{"compound": "SrCa5O6", "space_group": "C2/m", "method": "GGA-PBEsol", "average electronic part of the relative permittivity": 3.864, "mean long-wavelength refractive index": 1.966}
{"compound": "Ba2GaVO6", "space_group": "Fm-3m", "method": "AK13", "average electronic part of the relative permittivity": 5.792, "mean long-wavelength refractive index": 2.407, "birefringence Δn (ne − no)": 0.000}
{"compound": "LiAgGa2Se4", "space_group": "I-42m", "method": "r²SCAN+D3(BJ)", "remark": "doubtful", "average electronic part of the relative permittivity": 6.390, "mean long-wavelength refractive index": 2.528}
{"compound": "ZrTaO4F", "space_group": "P222_1", "method": "GGA-PBEsol", "average electronic part of the relative permittivity": 4.499, "mean long-wavelength refractive index": 2.121}
{"compound": "CsLi2P", "space_group": "Pmmn", "method": "GGA-PBEsol", "remark": "doubtful", "average electronic part of the relative permittivity": 6.186, "directionally averaged lattice thermal conductivity κL at 300 K [W m-1 K-1]": 1.959, "average lattice thermal conductivity of the isotopically pure crystal at 300 K [W m-1 K-1]": 1.987, "mean long-wavelength refractive index": 2.487}
{"compound": "lunar caustic", "space_group": "R-3c", "method": "GGA-PBEsol", "average electronic part of the relative permittivity": 4.078, "mean long-wavelength refractive index": 2.019, "birefringence Δn (ne − no)": -0.454, "lab value": "AgNO3 (Pbca): refractive index 1.729 (at 589 nm)"}
{"compound": "Rb2MgCl4", "space_group": "I4/mmm", "method": "GGA-PBEsol", "average electronic part of the relative permittivity": 2.658, "mean long-wavelength refractive index": 1.630, "birefringence Δn (ne − no)": -0.013}
{"compound": "SrBaTi2N4", "space_group": "P4mm", "method": "GGA-PBEsol", "remark": "doubtful", "average electronic part of the relative permittivity": 10.86, "mean long-wavelength refractive index": 3.295}
{"compound": "yttrium digermanate", "space_group": "C2/m", "method": "r²SCAN", "average electronic part of the relative permittivity": 3.272, "mean long-wavelength refractive index": 1.809, "lab value": "Y2Ge2O7 (P41212): refractive index 1.84"}
{"compound": "Sr2OBr2", "space_group": "Ibam", "method": "GGA-PBEsol", "average electronic part of the relative permittivity": 3.528, "mean long-wavelength refractive index": 1.878}
{"compound": "RbCd2BO3Br2", "space_group": "R32", "method": "GAM", "average electronic part of the relative permittivity": 2.644, "mean long-wavelength refractive index": 1.626, "birefringence Δn (ne − no)": 0.039}
{"compound": "ZrSn2S2Se4", "space_group": "P3m1", "method": "r²SCAN", "remark": "doubtful", "average electronic part of the relative permittivity": 8.677, "mean long-wavelength refractive index": 2.946}
{"compound": "Na2PbGeTeSe3", "space_group": "Cm", "method": "r²SCAN", "average electronic part of the relative permittivity": 8.237, "mean long-wavelength refractive index": 2.870}
{"compound": "TlSeO3F", "space_group": "P21/m", "method": "r²SCAN", "average electronic part of the relative permittivity": 3.755, "mean long-wavelength refractive index": 1.938}
{"compound": "Al5PAsSb3", "space_group": "Imm2", "method": "r²SCAN+D3(BJ)", "remark": "doubtful", "average electronic part of the relative permittivity": 9.354, "mean long-wavelength refractive index": 3.058}
{"compound": "zinc metagermanate", "space_group": "C2/c", "method": "r²SCAN+D3(BJ)", "average electronic part of the relative permittivity": 3.728, "mean long-wavelength refractive index": 1.931}
{"compound": "KNaSe6At2", "space_group": "R3", "method": "r²SCAN", "average electronic part of the relative permittivity": 6.566, "mean long-wavelength refractive index": 2.562}
{"compound": "silver thioaluminate", "space_group": "P3m1", "system": "+1.5% equibiaxial strain in (11-20), other strain components zero", "method": "HLE16", "average electronic part of the relative permittivity": 5.553, "mean long-wavelength refractive index": 2.356, "lab value": "unstrained AgAlS2 (chalcopyrite, I-42d): refractive index 2.3"}
{"compound": "BaCd3Sn2O8", "space_group": "Pm", "method": "r²SCAN+D3(BJ)", "average electronic part of the relative permittivity": 4.546, "mean long-wavelength refractive index": 2.132}
{"compound": "AuRhS2", "space_group": "R-3m", "method": "GGA-PBEsol", "remark": "doubtful", "average electronic part of the relative permittivity": 14.56, "mean long-wavelength refractive index": 3.816}
{"compound": "Ca2InSbO6", "space_group": "C2/m", "system": "(100) biaxial strain, ε = +1.6%", "method": "GGA-PBEsol", "average electronic part of the relative permittivity": 4.392, "mean long-wavelength refractive index": 2.096}
{"compound": "RbLi2O3", "space_group": "Imm2", "method": "GGA-PBEsol", "average electronic part of the relative permittivity": 2.649, "mean long-wavelength refractive index": 1.627}
{"compound": "Li3TaS3Te", "space_group": "R3m", "method": "LDA", "average electronic part of the relative permittivity": 3.454, "mean long-wavelength refractive index": 1.859, "birefringence Δn (ne − no)": 0.085, "lowest zone-centre optic mode frequency (negative when imaginary) [cm-1]": 43.66}
{"compound": "Ac2AlInTe4", "space_group": "Pm", "method": "GGA-PBEsol", "remark": "doubtful", "average electronic part of the relative permittivity": 14.99, "mean long-wavelength refractive index": 3.871}
{"compound": "Ca4TeSF4", "space_group": "C2/m", "method": "r²SCAN+D3(BJ)-ATM", "average electronic part of the relative permittivity": 3.462, "mean long-wavelength refractive index": 1.861}
{"compound": "BeZn2SeTe2", "space_group": "Imm2", "method": "r²SCAN", "average electronic part of the relative permittivity": 7.132, "mean long-wavelength refractive index": 2.671}
{"compound": "BaSr5S2Se4", "space_group": "C2/m", "method": "GGA-PBEsol", "average electronic part of the relative permittivity": 5.260, "mean long-wavelength refractive index": 2.293}
{"compound": "K2PtS2", "space_group": "Cmc21", "method": "GGA-PBEsol", "average electronic part of the relative permittivity": 5.417, "mean long-wavelength refractive index": 2.328}
{"compound": "La2GeCN4F2", "space_group": "C2/m", "method": "r²SCAN", "average electronic part of the relative permittivity": 4.423, "mean long-wavelength refractive index": 2.103}
{"compound": "InGa2Al2As5", "space_group": "Imm2", "method": "GGA-PBEsol", "remark": "doubtful: two programs disagree under PBEsol", "average electronic part of the relative permittivity": 12.24, "mean long-wavelength refractive index": 3.498}
{"compound": "Au2SbAsS4", "space_group": "P1", "system": "(010) biaxial strain, ε = -1%", "method": "GGA-PBEsol", "remark": "doubtful", "average electronic part of the relative permittivity": 10.90, "mean long-wavelength refractive index": 3.301}
{"compound": "cesium dichloroiodate", "space_group": "P6_3/mmc", "method": "r²SCAN+D4", "average electronic part of the relative permittivity": 2.349, "mean long-wavelength refractive index": 1.533, "birefringence Δn (ne − no)": 0.365, "lab value": "CsICl2 (R-3m): refractive index 1.611 (at 589 nm, in the basal plane)"}